* NiSi (Pnma), Hf on Ni's site: PBEsol (remark: not checked against measurements) relative formation energy of Hf (most stable site = 0) under extreme Ni-rich conditions, at which a native defect forms at no energy cost 2.78 eV, relative formation energy of Hf (most stable site = 0) under extreme Si-rich conditions, at which a native defect forms at no energy cost 0.00 eV, relative formation energy of Hf (most stable site = 0) at chemical potentials midway between the two limits 0.72 eV
* MoSi2 (I4/mmm), Hf on the Si site: RPBE (remark: not checked against measurements) relative formation energy of Hf (most stable site = 0) under extreme Mo-rich conditions, at which a native defect forms at no energy cost 0.00 eV, relative formation energy of Hf (most stable site = 0) under extreme Si-rich conditions, at which a native defect forms at no energy cost 5.21 eV, relative formation energy of Hf (most stable site = 0) at chemical potentials midway between the two limits 1.19 eV